Within one-shot HSE06 on r2SCAN+rVV10 orbitals and geometries, a free-standing (001) film of 4 cation layers cut from polar orthorhombic (Pca21) HfO2 (polar axis c, with 1 × (OH⁻ added on the positive face and H⁺ added on the negative face) per 26 Å² cell) (remark: this method missed its lab check; sensitive to the arrangement of H; the k-mesh can miss a band edge) is found to have an IP (bulk VBM, P⁺ surface) of 7.76 eV and a depth of the bulk valence band maximum below the vacuum level of the negative polar face of 7.78 eV.
a freestanding Hf0.5Zr0.5O2 membrane with (011) faces and 12 cation layers, derived from the polar oIII polymorph (Pca2_1) (polarization along the c axis, alternating Hf/Zr layers, OH⁻ added to the positive side and H⁺ to the negative side, 1 of each per 37 Å² surface cell) was studied in one-shot HSE06 on r2SCAN+rVV10 orbitals and geometries (remark: not checked against measurements; sensitive to the arrangement of H; the k-mesh can miss a band edge), where its ionisation potential at the positive polar surface equals 7.79 eV, its IP on the negative side of the polarization equals 6.40 eV, its EA (positive polar face) equals 2.77 eV, its EA (negative polar face) equals 1.38 eV and its calculated band gap Eg (counting any surface states) equals 5.02 eV.
a free-standing (111) film of 8 cation layers cut from non-polar orthorhombic (Pbcn) ZrO2 (indexed on a 5.0 × 5.6 × 5.2 Å cell, bare) was studied in one-shot HSE06 on r2SCAN+rVV10 orbitals and geometries (remark: not checked against measurements; the Pbcn crystal isn't quite a minimum; it may have no barrier to the lower form; only metastable; the k-mesh can miss a band edge), where its ionisation energy (mean of both faces) equals 7.79 eV, its mean electron affinity of the two faces equals 2.12 eV and its calculated band gap Eg (counting any surface states) equals 5.68 eV.